Calculated properties

formula	symmetry	system	functional	remark	result
Tl<sub>2</sub>Cu<sub>2</sub>I<sub>5</sub>	C2/m, #12	-	r2SCAN+rVV10	-	D(E<sub>F</sub>) with spin-orbit interaction 0.58 per eV per atom
MnAuSe<sub>4</sub>	P2/m, #10	-	DFT-r2SCAN	-	stiffness matrix element C<sub>46</sub> -9.0 GPa
SrYMg<sub>2</sub>Ni<sub>8</sub>	R3m, #160	-	DFT-r2SCAN	metallic, and in good metals electrons carry most of the heat	Pugh ratio (K/G) 2.25; v<sub>l</sub> 5.27 km/s; shear wave velocity 2.78 km/s; average acoustic velocity 3.11 km/s; Θ<sub>D</sub> 381 K; minimum lattice thermal conductivity 1.0 W m⁻¹ K⁻¹
KNaMg<sub>2</sub>Sb<sub>2</sub>	P4mm, #99	-	r2SCAN+rVV10	-	electron effective mass m<sub>n</sub>* (density of states) 0.60 m_e; conduction band effective density of states N<sub>c</sub> at 300 K 1.2e+19 cm^-3; ΔE to next CB 0.38 eV; hole effective mass 0.58 m_e; m<sub>dh</sub>* 3.2 m_e; effective density of states for holes at T = 300 K 1.4e+20 cm^-3
La<sub>2</sub>V<sub>2</sub>N<sub>5</sub>	P1, #1	-	r2SCAN shifted to the HSE06 gap	-	refractive index at 13° from [001] at a wavelength of 589 nm 3.10; refractive index for 589 nm light polarised at an angle of 36° to the a-axis 3.08; 589 nm refractive index along an indicatrix axis inclined at 50° to b 3.29
ZrNb5	Cmmm	-	DFT-r2SCAN	-	Drude plasma energy ħΩ_p 6.54 eV; rms band velocity at the Fermi level 4.50 ×10⁵ m/s; resistivity–mean free path product (ρλ) 5.66 ×10⁻¹⁶ Ω m²; ω<sub>p</sub>,min 6.14 eV; largest principal value of ω<sub>p</sub> 7.18 eV; resistivity scaling figure of merit ρλ for the best axis 4.61 ×10⁻¹⁶ Ω m²
Cu<sub>2</sub>ZnSnS<sub>4</sub>	P-42c, #112	Mössbauer hyperfine parameters of 119Sn	DFT-r2SCAN	-	δ(Sn) relative to CaSnO<sub>3</sub> or SnO<sub>2</sub> 1.63 mm/s; Sn quadrupole splitting -0.13 mm/s; tin electric field gradient (V<sub>zz</sub>) 1.56 ×10²¹ V/m²; EFG asymmetry parameter η at the Sn site 0.14
NiScAlO4	Imma	-	r2SCAN+U	-	mean net atomic charge of Ni from Bader analysis 1.30 e; mean net atomic charge of Sc from Bader analysis 2.09 e; mean net atomic charge of Al from Bader analysis 2.56 e; mean net atomic charge of O from Bader analysis -1.49 e
RbAuF<sub>6</sub>	R-3, #148	-	DFT-r2SCAN	-	electron effective mass m<sub>n</sub>* (density of states) 25 m_e; conduction band effective density of states N<sub>c</sub> at 300 K 3.1e+21 cm^-3; ΔE to next CB 0.00 eV; hole effective mass 6.0 m_e; m<sub>dh</sub>* 12 m_e; effective density of states for holes at T = 300 K 1e+21 cm^-3
Ti<sub>3</sub>CNS	P-3m1, #164	-	DFT-r2SCAN	-	R at λ = 450 nm 36 %; R at λ = 550 nm 53 %; R at λ = 633 nm 63 %; R at λ = 650 nm 64 %
C<sub>6</sub>H<sub>15</sub>NO<sub>2</sub>	P-1, #2	-	r2SCAN+rVV10	-	2p orbital population per N atom (occupied states) 3.9; band center ε_2p − E<sub>VBM</sub> of occupied N states -6.66 eV
C<sub>11</sub>H<sub>15</sub>NO<sub>7</sub>S<sub>2</sub>V	P-1, #2	-	r2SCAN+rVV10	-	effective density of states for holes at T = 300 K 8.8e+20 cm^-3; ΔE to next VB (same spin) 0.01 eV; splitting between the highest spin-up and highest spin-down valence states 1.54 eV
Hf<sub>3</sub>Ag<sub>5</sub>	P4/mmm, #123	-	DFT-r2SCAN	-	ε″ (interband, 0.5 eV) 68; ε″ (interband, 0.75 eV) 59; ε″ (interband, 1 eV) 53; ε″ (interband, 1.25 eV) 36; ε″ (interband, 1.5 eV) 32; ε″ (interband, 2 eV) 26
TaMoPt2	Pmm2	-	DFT-r2SCAN	-	stiffness matrix element C<sub>11</sub> 531 GPa; stiffness matrix element C<sub>12</sub> 148 GPa; stiffness matrix element C<sub>13</sub> 161 GPa; stiffness matrix element C<sub>22</sub> 543 GPa; stiffness matrix element C<sub>23</sub> 176 GPa; stiffness matrix element C<sub>33</sub> 481 GPa
BaMnRuP2	I-4m2	-	DFT-r2SCAN	-	K<sub>0</sub> 84 GPa
CuAuGe	P4/nmm	-	DFT-r2SCAN	-	reflectance dip wavelength 650 nm; minimum reflectance of the dip 68 %